ordered Sc0.5Ga0.5N (space group R3m), on the lattice of ScAlN2 / DFT (r2SCAN) / computed lowest direct band-gap energy E_dir: 2.837 eV
CoCuPd8 (space group Cmmm) / PBEsol+SOC / net magnetic moment μ: 0.41 μB/atom
Ni2SiO4 spinel, +1.6% biaxial strain in the (110) plane / Hartree-Fock / computed bandgap energy: 14.59 eV
CsZn4BiAs2 (space group P4/mmm), +2% uniaxial strain along [001], other dimensions held / revTPSS / density of electronic states g(E) within roughly 0.2 eV on either side of the Fermi level: 0.120 states/eV per atom
Tl2NiBr5 (space group I4mm) / SevenNet-l3i5 (machine-learned potential) (remark: doubtful: it relaxed to a cell whose proportions differ from the given one's by over 8%) / cell volume per atom: 33.7 Å3/atom
MgYIr2Ga2 (space group P-3m1), -1% biaxial strain in the (0001) plane / SCAN+rVV10 / density of electronic states g(E) within roughly 0.2 eV on either side of the Fermi level: 0.293 states/eV per atom / strain energy per atom: 3.209 meV atom⁻¹ / mean in-plane stress (negative in compression): -3.421 GPa
Mg2PtSi2 (space group P4/mbm) / DFT-PBEsol / density of electronic states g(E) within roughly 0.2 eV on either side of the Fermi level: 0.266 states/eV per atom
ordered AuAlSTe0.5Se0.5 (space group P1) / PET-OMAD-S (machine-learned potential) / bulk modulus B: 26 GPa
TiCu3 (space group Pmmn), -3% uniaxial strain along [010] / EAM (force field) / strain energy per atom: 1.182 meV atom⁻¹ / axial stress under uniaxial loading (tensile positive): -1.404 GPa
CoNiB2 (space group Amm2) / hybrid DFT (HSE06) / lowest ω_opt(Γ) (< 0 if imaginary): 244.7 1/cm
BaSrPd2Si2Ge4 (space group Amm2) / HSE12+SOC (remark: doubtful: it includes the strain energy of another functional's geometry) / ΔE_mix vs. I4mm BaPdSiGe2 and I4mm SrPdSiGe2: 1.844 meV atom⁻¹
Ga7PSb6 (space group I-4m2) / DFT-PBEsol / lowest ω_opt(Γ) (< 0 if imaginary): 36.60 1/cm